Computed values

When a C atom (bonded to 4 F) of intact adsorbed CF4 on bare (0001)-oriented β-Si3N4 surface (at a coverage of 0.67/nm²) is calculated with r2SCAN on r2SCAN+rVV10 geometries (remark: the surface is metastable, as it has a lower form; at best metastable, as a reacted form is lower), the C Bader charge (ground state) is 2.61 e.

We ran r2SCAN on r2SCAN+rVV10 geometries on a C atom (bonded to 3 H and Al; C-Al 1.94 Å) of intact adsorbed AlHMe2 on pristine iridium (111) substrate (at a coverage of 0.98/nm²) (remark: at best metastable, as a reacted form is lower) and found that its C Bader charge (ground state) is -0.81 e, its Bader charge of C with the core hole (hole charge included) is -1.41 e and its number of electrons gained by the adsorbate on core-hole formation from Bader analysis, which overestimates the charge transfer is 0.32.

We ran r2SCAN on r2SCAN+rVV10 geometries on a C atom (bonded to O and 2 C; one of 2 alike) of intact adsorbed acetylacetone (enol) on fluorinated m-HfO2(001) with 7.6 bridging F/nm² (at a coverage of 0.95/nm²) (remark: one of several forms of this termination; the surface is metastable, as it has a lower form; less sure, as electrons probably drifted into a level that the hole pulls down) and found that its Bader charge of C with the core hole (hole charge included) is -0.44 e and its number of electrons gained by the adsorbate on core-hole formation from Bader analysis, which overestimates the charge transfer is 0.12.

We ran r2SCAN on r2SCAN+rVV10 geometries on a C atom (in C11H10Co2O5; bonded to H, C and 2 Co) of the adsorbed product of the step CCTBA → CO* + C11H10Co2O5* (CCTBA dissociates at its Co-C bond) on clean α-Al2O3(0001) (at a coverage of 0.73/nm²) (remark: the product may have lower forms) and found that its C Bader charge (ground state) is -0.31 e, its Bader charge of C with the core hole (hole charge included) is -1.28 e and its number of electrons gained by the adsorbate on core-hole formation from Bader analysis, which overestimates the charge transfer is 0.16.

We ran r2SCAN on r2SCAN+rVV10 geometries on a C atom (in C6H18ClGaSbSi2; bonded to 3 H and Si; one of 6 alike) of the adsorbed product of the step O-GaCl2* + Sb(SiMe3)3 → O-GaCl(Sb(SiMe3)2)* + SiMe3Cl (earlier: GaCl3 monomer binds at O-H and loses Cl as HCl) on α-cristobalite SiO2(101) with 4.9 single silanols per nm² (coverage 0.61 per nm²) (remark: the product may have lower forms) and found that its C Bader charge (ground state) is -0.62 e and its difference between the highest and lowest initial-state C 1s shifts of like atoms is 0.37 eV.

When a C atom (bonded to H, 2 C and Co; one of 3 alike) of intact adsorbed CoCp2 on pristine molybdenum (110) substrate (at a coverage of 0.89/nm²) is calculated with r2SCAN on r2SCAN+rVV10 geometries (remark: partly dissociated, with a bond stretched by over 18%), the C Bader charge (ground state) is -0.18 e, the Bader charge of C with the core hole (hole charge included) is -1.17 e, the number of electrons gained by the adsorbate on core-hole formation from Bader analysis, which overestimates the charge transfer is 0.89 and the difference between the highest and lowest initial-state C 1s shifts of like atoms is 0.12 eV.

When a C atom (bonded to 3 H and N; one of 8 alike) of intact adsorbed Hf(NMe2)4 on bare (010)-oriented β-Ga2O3 surface (at a coverage of 0.73/nm²) is calculated with r2SCAN on r2SCAN+rVV10 geometries (remark: the surface is metastable, as it has a lower form; partly dissociated, with a bond stretched by over 18%; a bond of the surface opens), the C Bader charge (ground state) is 0.28 e, the Bader charge of C with the core hole (hole charge included) is -0.82 e, the number of electrons gained by the adsorbate on core-hole formation from Bader analysis, which overestimates the charge transfer is 0.16 and the difference between the highest and lowest initial-state C 1s shifts of like atoms is 0.88 eV.

We ran r2SCAN on r2SCAN+rVV10 geometries on a surface C atom (bonded to H and 3 Si; level with the adsorbate-free surface's top heavy atom) beside reacted acetylacetone (enol) (split into C5H7O2 (on C and Si) and H (on C)) on 4H-SiC (11-20), clean (at a coverage of 0.93/nm²) (remark: other products may be lower) and found that its C Bader charge (ground state) is -2.19 e and its Bader charge of C with the core hole (hole charge included) is -2.10 e.